First-principles data

Nb3WC4 (R-3m), (11-20) surface, 4.7 Å film
functional: r2SCAN
mean nearest-neighbor separation: 2.131 Å
film thickness t from the outermost nuclear positions: 3.186 Å
shortest interatomic distance: 2.063 Å

Ba<sub>2</sub>CN<sub>2</sub>Br<sub>2</sub> (No. 12), (010) surface plane, 9.2 Å film
functional: HSE06
mean nearest-neighbor separation: 2.208 Å
film thickness t from the outermost nuclear positions: 7.515 Å
shortest interatomic distance: 1.226 Å

TaCu (No. 129), (001) surface plane, 15.1 Å film
functional: r2SCAN
mean nearest-neighbor separation: 2.603 Å
film thickness t from the outermost nuclear positions: 12.78 Å
shortest interatomic distance: 2.481 Å

In<sub>2</sub>MnZr<sub>2</sub>S<sub>6</sub> (No. 12), (010) surface plane, 5.4 Å film
functional: HSE06
remark: not the ground state
mean nearest-neighbor separation: 2.564 Å
film thickness t from the outermost nuclear positions: 4.026 Å
shortest interatomic distance: 2.427 Å

Ca3MnGa3Ge2 (P-62m), (10-10) surface, 6.0 Å film
functional: r2SCAN
mean nearest-neighbor separation: 2.777 Å
film thickness t from the outermost nuclear positions: 5.280 Å
shortest interatomic distance: 2.620 Å

wolframite-type MgMoO<sub>4</sub> (No. 13), (010) surface plane, 5.7 Å film
functional: HSE06
mean nearest-neighbor separation: 1.807 Å
film thickness t from the outermost nuclear positions: 4.389 Å
shortest interatomic distance: 1.743 Å

K<sub>2</sub>PdS<sub>2</sub> (No. 36), (010) surface plane, 17.2 Å film
functional: HSE06
mean nearest-neighbor separation: 2.654 Å
film thickness t from the outermost nuclear positions: 16.17 Å
shortest interatomic distance: 2.360 Å

LaRhSn2 (Cmcm), (100) surface, 4.5 Å film
functional: r2SCAN
mean nearest-neighbor separation: 2.788 Å
film thickness t from the outermost nuclear positions: 3.420 Å
shortest interatomic distance: 2.695 Å

InAl<sub>2</sub>As<sub>3</sub> (No. 9), (010) surface plane, 6.2 Å film
functional: HSE06
mean nearest-neighbor separation: 2.465 Å
film thickness t from the outermost nuclear positions: 4.465 Å
shortest interatomic distance: 2.413 Å

B<sub>3</sub>P<sub>2</sub>As (No. 156), (11-20) surface plane, 6.5 Å film
functional: r2SCAN
mean nearest-neighbor separation: 1.931 Å
film thickness t from the outermost nuclear positions: 5.487 Å
shortest interatomic distance: 1.889 Å

NaFeO<sub>6</sub>I (No. 149), (11-20) surface plane, 7.5 Å film
functional: r2SCAN
mean nearest-neighbor separation: 1.860 Å
film thickness t from the outermost nuclear positions: 7.920 Å
shortest interatomic distance: 1.612 Å

CoIn8 (P-62m), (10-10) surface, 6.7 Å film
functional: r2SCAN
mean nearest-neighbor separation: 2.810 Å
film thickness t from the outermost nuclear positions: 4.908 Å
shortest interatomic distance: 2.669 Å